DFT results

Q: What does HSE06 on r2SCAN geometries give for an O atom (bonded to 1 In and 2 Zn; 3.78 Å from the defect) at interstitial H (charge +1; as a hydroxyl; nearest metals Zn at 2.5 Å, Zn at 2.5 Å, In at 2.8 Å, Zn at 3.4 Å and In at 3.5 Å) in reduced-density amorphous InGaZnO$_{4}$ (ρ = 5.53 g cm⁻³) (remark: such values missed their lab check; a learned potential made the glass)?
A: The NQCC C_Q for ¹⁷O is 5.04 MHz.